Computed values

Task: estimate the PET-OMAD-S (machine-learned potential) result for Mg₄O₃F₂ [No. 12].
Answer: atomic volume 10.4 Å3/atom